DFT results

crystal	space group	case	theory	result
Ti5Si3C	P6_3/mcm	+1.5% biaxial strain parallel to (0001)	DFT-PBEsol	a 7.522 Å; cell length c 5.066 Å; mass density 4.491 g/cm^3; mean distance to the closest neighbouring atom 2.389 Å; minimum first-shell coordination distance d_min of C 2.152 Å; distance from C to its farthest first-shell neighbor 2.152 Å
Ag2NaSbTe4	I-42m	-	DFT (LDA)	formation energy -0.10 eV/atom
InS	-	sheet	DFT (LDA)	computed Eg (direct) 1.618 eV
ZrSi2C3	P6_3mc	-	PBEsol+SOC	mh* (harmonic average over directions) 0.290 m₀